Compound	Space group	Method	Remark	E_f [eV atom⁻¹]	expt.
KLaAl2As2	Pm, no. 6	DFT (PBE)	-	-0.49	-
RuS2	P6_3/mmc, no. 194	MACE-MPA-0 (machine-learned potential)	doubtful: it includes the strain energy of another functional's geometry	-0.18	RuS2 (laurite, Pa-3): formation enthalpy -47.7 kcal/mol